At the r2SCAN on r2SCAN+rVV10 geometries level, an O atom (in C3H8AlO2; bonded to C and Al; accepting an H bond from O) of the adsorbed product of the step O-AlMe(OiPr)* + H2O → O-Al(OH)(OiPr)* + CH4 (earlier: AlMe2(OiPr) monomer binds at O-H and loses Me as CH4) on hydroxylated α-Al2O3 (0001) facet with bridge-bonded OH at a surface concentration of 15.3/nm² (surface concentration Γ = 0.73 nm⁻²) (remark: the product may have lower forms) shows a Bader charge of O (ground state) of -1.37 e, a Bader charge of O (with the core hole, counting its charge) of -0.78 e and an adsorbate's gain of Bader electrons with the core hole (which overstates the charge transfer) of 0.13.
At the CCSD(T)//ωB97X-D3(BJ) level, the dissociative attachment process e + SiHCl2I → H⁻ + SiCl2I in the gas phase (remark: not checked against measurements) shows a thermochemical threshold energy at 0 K of 3.07 eV.
According to CCSD(T)//ωB97X-D3(BJ), the gas-phase dissociative electron attachment e⁻ + CH3CO → CH2=C=O + H⁻ (parent molecule: acetyl radical) (remark: not checked against measurements) has a thermochemical threshold energy at 0 K of 1.08 eV.
At the r2SCAN+rVV10//rev-vdW-DF2 level, the reaction IrCl(CO)3(g) + SiHCl3(g) + 3/2 H2(g) → IrSi(s) + 3 CO(g) + 4 HCl(g) (remark: this method missed its lab check, putting depositions too far uphill) shows an electronic reaction energy of 2.94 eV, a reaction free energy with each gas at 1 bar (200 °C) of 0.48 eV, a reaction free energy with each gas at 1 bar (300 °C) of 0.00 eV and a reaction free energy with each gas at 1 bar (400 °C) of -0.47 eV.